Computed values

Q: What does r²SCAN + Boltzmann transport with a constant mean free path give for Mo2NiB2 (space group Immm) (r2SCAN structure, axes a < b < c) (remark: not checked against measurements)?
A: The transverse ordinary magnetoresistance Δρ/ρ_0 (three-axis mean, B × mean free path = 100 T·nm) is 2.7 %, the transverse ordinary magnetoresistance Δρ/ρ_0 (three-axis mean, B × mean free path = 1000 T·nm) is 65 %, the orbital Δρ/ρ (B ∥ I, three-axis average, Bℓ = 100 T nm) is 1.3 % and the orbital Δρ/ρ (B ∥ I, three-axis average, Bℓ = 1000 T nm) is 24 %.

Q: What does CCSD(T)//ωB97X-D3(BJ) give for the gas-phase dissociative ionization e⁻ + ZnH(OtBu) → Zn(OtBu)⁺ + H + 2 e⁻ (remark: not checked against measurements)?
A: The E_th (thermochemical, 0 K) is 11.41 eV.

Task: estimate the r²SCAN-D4//ωB97X-D3(BJ) result for the gas-phase dissociative ionization e⁻ + BH(NMe2) → B(NMe2)⁺ + H + 2 e⁻ (remark: not checked against measurements).
Answer: E_th (thermochemical, 0 K) 11.29 eV

Q: What does optB88-vdW//rev-vdW-DF2 give for Mo(cyclo[CCHCHCHCH])(CH2CHCH2)(CO)2 adsorbed on Mo(321) (remark: the same calculation in rev-vdW-DF2 missed its lab check)?
A: The ΔE_form (ref. Mo(s), CH4(g), H2O(g), H2(g)) is 6.95 eV.

Q: What does r²SCAN on HSE06 geometries give for substitutional fluorine in diamond (carbon) (charge -1, spin 1, about C3v symmetry, nucleus: C with 4 C at 1.54 to 1.56 Å, 2.56 Å from the atom with the most spin, mean of 6 alike)?
A: The net spin within the atom's Voronoi cell is 0.007 electrons.

Task: estimate the scalar-relativistic r²SCAN result for an isolated neutral Ne–Ir atom pair (lowest electronic state located, positive if the negative end points away from Ir).
Answer: μ at 1.2 Å separation -3.32 D, μ at 1.3 Å separation -2.72 D, μ at 1.4 Å separation -2.28 D, μ at 1.5 Å separation -2.12 D, μ at 1.6 Å separation -1.83 D and μ at 1.8 Å separation -1.59 D

Task: estimate the r²SCAN ΔSCF on r²SCAN+rVV10 geometries result for a Mo atom (in C8H18MoN2; bonded to 2 N, and to 2 O of the surface) of the adsorbed product of the step O-H* + O-Mo(NtBu)2(NMe2)* → (O)2Mo(NtBu)2* + HNMe2 (earlier: Mo(NtBu)2(NMe2)2 binds at O-H and loses NMe2 as HNMe2) on a-SiO2 functionalized with OH at 4.1 groups/nm² (adsorption density 0.69 nm⁻²) (remark: its lab check passed, but had no case like this; one small patch, and a learned potential made the glass; the surface is metastable, as it has a lower form; its calibration, in a metal, may not carry over; the product may have lower forms; less sure for a transition metal in a compound).
Answer: Mo 3d5/2 binding energy (referenced to the vacuum level of the adsorbate-free surface, calibrated to one measured line) 236.82 eV

Task: estimate the scalar-relativistic r²SCAN result for an isolated neutral Cl–Co atom pair (lowest state identified, spin-unrestricted SCF).
Answer: excess of α over β electrons at an interatomic distance of 1.1 Å 2, excess of α over β electrons at an interatomic distance of 1.2 Å 2, excess of α over β electrons at an interatomic distance of 1.3 Å 2, excess of α over β electrons at an interatomic distance of 1.4 Å 2, excess of α over β electrons at an interatomic distance of 1.5 Å 2 and excess of α over β electrons at an interatomic distance of 1.6 Å 2

Task: estimate the RPBE on rescaled PBEsol geometries result for adsorbed O* on the (100) facet of Cu (copper) (space group Fm-3m) (unreconstructed vicinal (9 -1 1) face with terraces 11.4 Å across, ledges along [011] decorated with one O per 7.6 Å, each binding to 2 edge-row Cu and 2 terrace Cu) (remark: not checked against measurements; sensitive to the k-mesh).
Answer: energy relative to the most stable terrace site 0.00 eV

Task: estimate the PBE0-D3(BJ) on r²SCAN+rVV10 geometries result for the reaction Si-O + HCl → Si-Cl + H-O of one molecule with one Si-O bond in fluorinated silica glass (SiOF) at 7 at.% F (simulated as Si36F8O68) (at one 1.59 Å bond picked as typical, with the attacked Si bonded to 1 F and 3 O, and the leaving O to 2 Si at an angle of 153° to the bond) (remark: barely checked against measurements; the glass is a bond-switching model; probably about 0.2 eV too low, to judge by coupled cluster on molecules; the attacked bond doesn't fully break).
Answer: reaction barrier measured from the free molecule and the empty glass 1.78 eV and barrier height from the molecule's lowest-energy configuration adjacent to the bond 2.02 eV

Task: estimate the ωB97M-V//ωB97X-D3(BJ) result for the gas-phase dissociative electron attachment e⁻ + Ir(acac)(cod) → Ir(cod) + acac⁻ (acac: acetylacetonato, cod: 1,5-cyclooctadiene) (remark: not checked against measurements).
Answer: E_th (thermochemical, 0 K) 2.43 eV

Task: estimate the r²SCAN+rVV10 result for polar orthorhombic (Pca21) HfO2 with Al on 18.8% of the cation sites and compensating vacancies on 4.69% of the O sites (stress-free, one quasi-random Hf26Al6O61 cell, single domain, axis 1 the long one and 3 along the polarization as counted from fluorite) (remark: not checked against measurements; the polar phase is strongly distorted).
Answer: stiffness tensor element c11 264 GPa, stiffness tensor element c22 370 GPa, stiffness tensor element c33 343 GPa, stiffness tensor element c23 127 GPa, stiffness tensor element c13 64 GPa and stiffness tensor element c12 109 GPa

Task: estimate the HSE06-D3(BJ)//r²SCAN+rVV10 result for a full inhibitor layer of methanesulfonic acid (bound by MeSO3H + NH2* → CH3SO3* + NH3) on NH2/NH-terminated amorphous Si3N4 (4.3 NH2/nm², 4.3 NH/nm²) (surface cell area 1.16 nm², 3.4 molecules nm⁻²) (remark: r2SCAN+rVV10 missed its lab check on layers' densities and losses; one patch of a glass that a learned potential made; the slab has a lower form).
Answer: mean energy of reaction per molecule -1.01 eV and adsorption reaction energy of the weakest-bound molecule in the layer (negative = exothermic) -0.89 eV

Q: What does PBE0-D3(BJ) give for the gas-phase reaction WO2HCl → WO2 + HCl (remark: not checked against measurements)?
A: The enthalpy change of the reaction at 298 K is 374.2 kJ/mol and the ΔS(298 K, 1 bar) for the reaction is 139 J/(mol K).

Q: What does r²SCAN+rVV10 give for the reaction RuO3(OH)* + H2 → RuHO2(OH)2* on Cu2O(100) with 5.6 bridging OH per nm² (a model of copper's native oxide), carrying the product of O-H* + RuO4 → O-RuO3(OH)* (1.43 nm² surface unit cell) (remark: the precursor's own reaction is doubtful)?
A: The H–O separation at the saddle point for the bond that forms is 1.32 Å, the Ru–H separation at the saddle point for the bond that forms is 1.89 Å, the interatomic H–H distance at the TS for a bond that breaks is 0.98 Å and the minimum possible magnitude of the transition state's imaginary frequency is 1467 cm-1.

Task: estimate the r²SCAN+rVV10 result for a surface Si atom (bonded to 3 Co and 2 Si, and to O of the adsorbate; level with the adsorbate-free surface's top heavy atom) beside intact adsorbed CO2 on adsorbate-free (111) surface of CoSi2 with Si/Co/Si as its top three atomic layers (adsorption density 0.91 nm⁻²).
Answer: minimum Si–Co bond length 2.23 Å, longest Si–Co bond length 2.33 Å, length of the shortest silicon–silicon bond 2.60 Å, maximum bond distance r_max(Si–Si) 2.62 Å and length of the Si-O bond to the adsorbed species 1.80 Å